- OH-terminated α-quartz SiO₂(0001) (9.7 geminal silanols/nm²), etch step (*O)2SiF2 + HF(g) + NH3(g) → (*O)SiF3 + *OH + NH3(g) (HF breaking the Si-O back bond, with NH3 as the proton's relay), 1.44 nm² cell: rev-vdW-DF2//r²SCAN+rVV10 (remark: not checked against measurements) total adsorption energy of both molecules before reaction, negative if bound -1.53 eV, energy of reaction between the separated reactants and the separated products 0.07 eV, ΔE_rxn (separated reactants → separated products, most favourable site found) -0.29 eV, energy of the adsorbed products relative to the separated reactants, before desorption -0.49 eV
- β-Si₃N₄(0001) with 6.0 surface NH₂ and 6.0 surface NH species per square nanometre, reaction N-SiH2Cl* + NH3 + NH3 → N-SiH2(NH2)* + NH3·HCl (co-reactant's ligand exchange; following N-H* + SiH2Cl2 → N-SiH2Cl* + HCl; the grafted Si is bonded to one NH of the surface), 1.50 nm² cell: r²SCAN+rVV10 (remark: not checked against measurements) E_coads of both molecules before reaction, negative = bound -0.67 eV, E(adsorbed products) − E(separated reactants), before desorption -0.63 eV
- amorphous Si₂N₂O surface with 1.7 NH₂/nm², 3.4 OH/nm² and 3.4 NH/nm², etch step (*O)2Si(OH)2 + H2O(g) + H2O(g) → (*O)Si(OH)3 + *OH + H2O(g) (H2O breaking the Si-O back bond, with a second H2O as the proton's relay; once the site has reacted with 1 H2O), at the Si that starts bonded to O at 1.61, O at 1.62, O at 1.64 and O at 1.65 Å, whose 1.65 Å bond breaks, 1.18 nm² cell: r²SCAN+rVV10 (remark: not checked against measurements; one patch of a glass that a learned potential made; one site of one small amorphous model; the reference surface relaxed to a lower form; the surface is metastable, as it has a lower form) total adsorption energy of the two co-adsorbed reactants (negative for exothermic adsorption) -1.49 eV, reaction energy ΔE at the most favourable site found (isolated reactants to isolated products) -1.02 eV
- Ge(100)-(2×1) fully covered by OH–Ge–Ge–H dimers, all oriented the same way within the row, etch step (*Ge)2(*GeH)Ge(OH) + HF(g) + HF(g) → (*Ge)2(*GeH)GeF + HF(g) + H2O(g) (HF replacing OH, with a second HF as the proton's relay), at the Ge that starts bonded to O at 1.80, Ge at 2.44, Ge at 2.45 and Ge at 2.52 Å, whose 1.80 Å bond breaks, 1.28 nm² cell: RPBE//r²SCAN+rVV10 (remark: not checked against measurements) total adsorption energy of the two co-adsorbed reactants (negative for exothermic adsorption) -0.94 eV, net energy change from isolated reactants to isolated products -0.35 eV, reaction energy ΔE_r (free reactants to adsorbed products, desorption excluded) -0.68 eV, total desorption energy of the two gaseous products 0.33 eV
- hydrogen-passivated Si₀.₅Ge₀.₅(100)-2×1 surface with a single H bonded to every dimer atom, etch step (*Ge)(*Si)GeF2 + HF(g) + H2O(g) → (*Ge)GeF3 + *SiH + H2O(g) (HF breaking the Ge-Si back bond, with H2O as the proton's relay; once the site has reacted with 1 HF), at the Ge that starts bonded to F at 1.75, F at 1.77, Si at 2.39 and Ge at 2.43 Å, whose 2.39 Å bond breaks, 1.22 nm² cell: r²SCAN+rVV10 (remark: not checked against measurements; one random arrangement of the alloy) total adsorption energy of the two co-adsorbed reactants (negative for exothermic adsorption) -1.07 eV, net energy change from isolated reactants to isolated products -0.30 eV, reaction energy ΔE_r (free reactants to adsorbed products, desorption excluded) -0.56 eV, E_des of the gaseous product 0.26 eV
- (110)-oriented silicon in which every top surface atom carries one H atom, etch step (*Si)(*SiH)Si(OH)2 + H2O(g) + H2O(g) → (*Si)Si(OH)3 + *SiH2 + H2O(g) (H2O breaking the Si-Si chain bond, with a second H2O as the proton's relay; once the site has reacted with 1 H2O), 1.25 nm² cell: rev-vdW-DF2//r²SCAN+rVV10 (remark: not checked against measurements) total adsorption energy of the two co-adsorbed reactants (negative for exothermic adsorption) -0.96 eV, net energy change from isolated reactants to isolated products -0.21 eV, reaction energy ΔE_r (free reactants to adsorbed products, desorption excluded) -0.34 eV, E_des of the gaseous product 0.13 eV